crystal; system; method; d(Al–Cl) for the bond formed by the reaction [Å]; Al-Cl MBO (bond formed on reaction)
post-reaction complex of the ligand exchange SnCl2 + AlI3 → SnClI + AlClI2 in the gas phase; singlet; ωB97X-D3(BJ); 2.09; 1.22